Computed values

At the PBE level, RhTcSi₂ [P2₁, no. 4] shows a net spin moment of 0.00 μB per atom.
According to r²SCAN+D4, Si2CN2H2 [Aea2] has a net spin moment of 0.00 μB per atom.
At the r²SCAN+rVV10 level, SnB2O3F2 [P3] shows a net spin moment of 0.00 μB per atom.
According to PBEsol, PtThGe [P6̄m2, no. 187] has a net spin moment of 0.00 μB per atom.
According to r2SCAN, InRbCs₂F₆ [Fm3̄m, no. 225] has a net spin moment of 0.00 μB per atom.
At the r2SCAN level, TiZn7 [Fm-3m] (remark: the magnetic order is undecided) shows a net spin moment of 0.04 μB per atom.
According to r2SCAN, RuV₂ [P3̄m1, no. 164] has a net spin moment of 0.00 μB per atom.
According to HSE06+D3, Ge2H [R-3m] has a net spin moment of 0.00 μB per atom.
According to r2SCAN, Be₂PdRh [P4/mmm, no. 123] has a net spin moment of 0.00 μB per atom.
At the BEEF-vdW level, BaSrH3 [Pm-3m] shows a net spin moment of 0.00 μB per atom.
According to r²SCAN+rVV10, La2Os2I [R-3m] has a net spin moment of 0.00 μB per atom.
According to r2SCAN, NaC₃ [P3̄m1, no. 164] has a net spin moment of 0.00 μB per atom.
According to r²SCAN+rVV10, CdIr2Te4 [Fd-3m] has a net spin moment of 0.00 μB per atom.
According to r²SCAN+rVV10, CoMg₂BaH₇ [P3m1, no. 156] has a net spin moment of 0.04 μB per atom.
According to r²SCAN+rVV10, BPO₄ [P4̄3n, no. 218] has a net spin moment of 0.00 μB per atom.
At the r2SCAN level, Ta₇Cs₈SbF₄₈ [R3, no. 146] shows a net spin moment of 0.00 μB per atom.
At the r2SCAN level, Ag₂Sr [Fd3̄m, no. 227] shows a net spin moment of 0.00 μB per atom.
According to r2SCAN, KIO₃ [I4̄2m, no. 121] has a net spin moment of 0.00 μB per atom.
At the r²SCAN+rVV10 level, KMoON [P63mc] shows a net spin moment of 0.00 μB per atom.
At the r2SCAN level, InCdPt₄Y₂ [P4/mmm, no. 123] shows a net spin moment of 0.00 μB per atom.
At the r²SCAN+D4 level, YOBr [P4/nmm, no. 129] shows a net spin moment of 0.00 μB per atom.
At the r2SCAN level, Al₅GaV₂ [P4̄m2, no. 115] shows a net spin moment of 0.00 μB per atom.
According to PBEsol, InMgLi [Pmma, no. 51] has a net spin moment of 0.00 μB per atom.
At the r2SCAN level, LiHS [Ama2] shows a net spin moment of 0.00 μB per atom.